Calculated properties

| Crystal | Symmetry | System | Theory | Remark | Result |
|---|---|---|---|---|---|
| AlP (aluminum phosphide) | F-43m | yttrium replacing aluminum at the intrinsic stacking fault on the (111) plane, charge state 0, relative to its bulk site | HSE06 on r2SCAN geometries (VASP) | not checked against measurements | site energy at 0.4 Å from the fault center toward the cation face (hexagonal stacking) -0.150 eV; site energy at 2.8 Å from the fault center toward the anion face (hexagonal stacking) -0.037 eV |
| Ni_6 cluster adsorbed on Mo(110) | - | unreacted adsorbed state | RPBE | the same calculation in r2SCAN+rVV10 missed its lab check | energy of the heaped or upright form less the flat-lying form 1.17 eV |
| amorphous In-Ga oxide (In:Ga = 3:1) | - | O atom (bonded to 4 In; 3.16 Å from the defect) at interstitial H (charge -1; as H on metal; nearest metals In at 1.8 Å, In at 1.9 Å, Ga at 2.8 Å, Ga at 3.2 Å and In at 3.5 Å) | DFT (r2SCAN) | such values missed their lab check; a learned potential made the glass; usually not the lowest form at this charge | ¹⁷O quadrupolar coupling constant C_Q 3.10 MHz; asymmetry parameter η of the electric field gradient tensor 0.77 |
| gas-phase dissociation InH(OMe) → InH + OCH3 | - | - | CCSD(T)//ωB97X-D3(BJ) | not checked against measurements | bond dissociation energy (BDE) at 0 K 1.82 eV |
| amorphous In-Zn oxide (In:Zn = 1:1) | - | Zn atom (bonded to 4 O; 3.22 Å from the defect) at interstitial H (charge -1; as H on metal; nearest metals Zn at 1.7 Å, In at 1.9 Å, Zn at 2.5 Å, Zn at 3.2 Å and In at 3.3 Å) | DFT (r2SCAN) | such values missed their lab check; a learned potential made the glass; usually not the lowest form at this charge | ⁶⁷Zn quadrupole coupling constant (C_Q) 31.7 MHz; asymmetry parameter η of the electric field gradient tensor 0.20 |
| perovskite SrTiO3 with 1 Cd for Sr in 8 formula units | - | stress-free, space group C2 | DFT (PBEsol) | not checked against measurements | lowest Γ-point optical phonon frequency (40-atom cell, no LO-TO splitting) 55 cm-1; highest zone-centre optical phonon frequency in the 40-atom cell without LO-TO splitting 806 cm-1 |
| hexagonal gallium nitride | - | Co interstitial (Co_i), charge +2, spin 3/2, about C3v symmetry, nucleus: Co with 3 N at 2.04 Å and 6 Ga at 2.32 to 2.58 Å, part of the defect and with the most spin | r2SCAN on HSE06 geometries | transition-metal guests' couplings missed their lab check; the orbital term is left out, and may be large; in a test radical the isotropic part was over 25% off the all-electron value | ⁵⁹Co Fermi contact coupling constant -107 MHz; axial hyperfine interaction constant b for Co-59 (A∥ = a + 2b) 14.2 MHz |
| wurtzite AlN with Y on 16.7% of the cation sites | - | (0001) film at 0% biaxial strain, one quasi-random Al40Y8N48 cell | r2SCAN+rVV10 | - | mean atomic charge of Al from Bader analysis 2.49 e; mean atomic charge of Y from Bader analysis 1.97 e; mean atomic charge of N from Bader analysis -2.40 e |
| MgF2 surface with (110) orientation | - | reaction Mg* + 2 F* + CO(g) → Mg vacancy + MgF2(CO)(g) at a top Mg atom (originally bonded to 5 F), 1.58 nm² supercell | RPBE//r2SCAN+rVV10 | not checked against measurements | overall ΔE per removed atom 4.03 eV |
| Pt_2 cluster adsorbed on Ti(0001) | - | lowest-energy isomer identified, without surface reaction | RPBE | the same calculation in r2SCAN+rVV10 missed its lab check; the slab's magnetism may be an artefact | binding energy per atom relative to isolated adatoms (positive = bound) -0.05 eV; dissociation energy for loss of one atom as an isolated adatom -0.11 eV; E_f/atom, referenced to the bulk metal -1.69 eV; binding energy per atom relative to free atoms (positive = bound) 6.52 eV |
| the product complex of the gas-phase ligand exchange RuCl2(CO)3 + AlH3 → RuHCl(CO)3 + AlH2Cl | - | singlet | ωB97X-D3(BJ) | - | interatomic distance R(Ru-Cl) for the bond cleaved during the reaction 4.15 Å; Ru-Cl Mayer bond order (bond broken by the reaction) 0.00; interatomic distance R(Al-H) for the bond cleaved during the reaction 2.62 Å; Al-H Mayer bond order (bond broken by the reaction) 0.05; Ru-H bond distance (bond that forms during the reaction) 1.62 Å; MBO(Ru–H) for the bond formed during the reaction 0.84 |
| the gas-phase dissociation MoBr2(CO)3 → MoBr(CO)3 + Br | - | - | r2SCAN-D4//ωB97X-D3(BJ) | not checked against measurements; a ground state's spin is unsure | bond dissociation energy (BDE) at 0 K 2.63 eV |